First-principles data

1. Au3CuNi2Sn6 (P-31m): r2SCAN volume per atom 19.8 Å³/atom
2. GaOZr3 (Cmcm), neutral zirconium-site vacancy (VZr) (14-fold site), 30-atom supercell, referenced to the pure elements: r2SCAN E_form 2.50 eV
3. Al5Ni4Ru (C2/m): HISS computed bandgap energy 0.00 eV
4. La2Rh (11-20) surface (R-3m), d_slab = 4.2 Å: r2SCAN specific surface energy 0.96 J m⁻²
5. PtRh8 (I4/mmm): r²SCAN+SOC computed bandgap energy 0.00 eV
6. BiGd6O12 (R-3), neutral oxygen-site vacancy (VO) (next to 1 Bi), 38-atom simulation cell: HSE06 density of electronic states g(E) within roughly 0.4 eV on either side of the Fermi level 0.000 states/eV per atom, M_tot per cell 84 μ_B, largest on-site spin moment 6.929 μ_B
7. Cd4HgSeTe4 (I-4): PBEsol elastic stiffness constant C44 19.96 GPa, Hill-averaged Poisson ratio 0.353, aggregate compressional wave velocity V_P 3.164 km s⁻¹, transverse acoustic velocity v_T in polycrystalline form 1.509 km s⁻¹, Θ_D (elastic) 157.6 K
8. As2Ba2Pt (C2/m), silicon-on-arsenic substitution (SiAs) (3-fold site), 1 out of 12: PBEsol density of electronic states g(E) within roughly 0.4 eV on either side of the Fermi level 0.425 states/eV per atom